{"formula": "GeSb2Se2Te2", "case": "sheet", "xc": "LDA", "remark": "doubtful", "EA [eV]": 5.01}
{"formula": "MgY2H8", "case": "sheet", "xc": "r²SCAN", "EA [eV]": 3.88}
{"formula": "MoSe2", "case": "sheet", "xc": "PBE", "EA [eV]": 3.72}
{"formula": "ordered W0.25Mo0.75O3", "case": "ultrathin sheet, uniaxial strain of +2% in the sheet plane, transverse to the shortest primitive vector, no Poisson relaxation", "xc": "PBEsol", "remark": "doubtful", "EA [eV]": 8.00}
{"formula": "GaIn2Bi3Se6Te3", "case": "ultrathin sheet", "xc": "HSE06", "remark": "doubtful", "EA [eV]": 4.08}
{"formula": "Sb2S3 (diantimony trisulfide)", "case": "ultrathin sheet", "xc": "revPBE+D3(BJ)", "EA [eV]": 4.27}
{"formula": "PtZrSe2Te2", "case": "ultrathin sheet", "xc": "r²SCAN", "remark": "doubtful", "EA [eV]": 4.45}
{"formula": "GeSe (germanium(II) selenide)", "case": "ultrathin sheet, isotropic in-plane strain of +3%", "xc": "PBEsol", "EA [eV]": 3.64}
{"formula": "ZrSSe", "case": "sheet", "xc": "PBE", "EA [eV]": 5.21}
{"formula": "GeSSe", "case": "ultrathin sheet, using the SnSSe cell parameters", "xc": "r²SCAN", "remark": "doubtful", "EA [eV]": 6.27}
{"formula": "In3ScBi2Sb2Te12", "case": "ultrathin sheet, isotropic in-plane strain of +3%", "xc": "HSEsol", "EA [eV]": 5.06}
{"formula": "GaTe (gallium monotelluride)", "case": "ultrathin sheet, isotropic in-plane strain of +1.5%", "xc": "PBE+D4", "EA [eV]": 3.85}
{"formula": "ordered ZrSe1.5S0.5", "case": "ultrathin sheet, isotropic in-plane strain of +1.5%", "xc": "LDA", "EA [eV]": 5.42}
{"formula": "BiSbTe3", "case": "sheet, +1.5% biaxial strain in its plane", "xc": "PBE+D3", "EA [eV]": 4.65}
{"formula": "GaSbBr6", "case": "ultrathin sheet, isotropic in-plane strain of +1.5%", "xc": "PBE", "EA [eV]": 4.52}
{"formula": "PbMnCl2I2", "case": "sheet", "xc": "HSE03", "EA [eV]": 3.15}
{"formula": "InS", "case": "sheet, on the lattice of InSe", "xc": "PBE", "EA [eV]": 5.10}
{"formula": "BiSb5Te9", "case": "ultrathin sheet", "xc": "MS2", "EA [eV]": 4.45}
{"formula": "InGaSSe", "case": "sheet, +1.2% uniaxial strain in its plane, at right angles to a shortest lattice vector", "xc": "r²SCAN", "EA [eV]": 4.58}
{"formula": "WSSe", "case": "ultrathin sheet, using the TiSSe cell parameters", "xc": "rSCAN", "remark": "doubtful", "EA [eV]": 4.87}
{"formula": "SnS2 (stannic sulfide)", "case": "ultrathin sheet", "xc": "PBE", "EA [eV]": 5.23}
{"formula": "BiTeI (bismuth tellurium iodide)", "case": "ultrathin sheet, isotropic in-plane strain of -0.75%", "xc": "HSE06@PBE", "remark": "doubtful", "EA [eV]": 3.84}
{"formula": "ZnBi2S4", "case": "sheet", "xc": "r²SCAN", "EA [eV]": 4.64}
{"formula": "ordered W0.5Mo0.5O3", "case": "ultrathin sheet, uniaxial ε = +1% along the shortest lattice translation", "xc": "HSE06", "remark": "doubtful", "EA [eV]": 6.84}